Calculated properties

Calculations on Au2F5 [C2/c, No. 15] with r²SCAN yield an energy above the ground-state hull of 80 meV per atom, an atomisation energy per atom of 2.64 eV per atom, a ρ_calc of 7.39 g cm⁻³ and a formation enthalpy with spin-orbit coupling of -1.053 eV per atom.